Simulation summary

Calculations on SbPS4 (P-1) with r2SCAN+rVV10 yield a bulk elastic modulus of 16 GPa.
With r2SCAN, we obtain for AlV2O4 (P2/m) a bulk elastic modulus of 154 GPa.
Calculations on Zn3Ga10Ge3P16 (P-43n) with r2SCAN yield a bulk elastic modulus of 86 GPa.
Calculations on Hf2TaW3 (R-3m) with r2SCAN yield a bulk elastic modulus of 216 GPa.
With r2SCAN+U+rVV10, we obtain for copper(II) bisulfate (P-1) a bulk elastic modulus of 33 GPa.
With r2SCAN+rVV10, we obtain for Li8Ge2TeSe7 (Pmn21) a bulk elastic modulus of 24 GPa.
Calculations on GeTa13Mo7Se39 (Pm) with r2SCAN yield a bulk elastic modulus of 35 GPa.
With r2SCAN, we obtain for Sc4GeS2 (Cmcm) a bulk elastic modulus of 95 GPa.